When Li3NbO4 in C2/m is calculated with optPBE-vdW, the arithmetic mean of the Voigt and Reuss shear moduli is 38.50 GPa, the modulus of elasticity (Hill average) is 101.8 GPa, the Poisson's ratio (Hill) is 0.322, the speed of sound (longitudinal, polycrystalline) is 6.152 km/s and the transverse elastic wave velocity in the polycrystal is 3.151 km/s.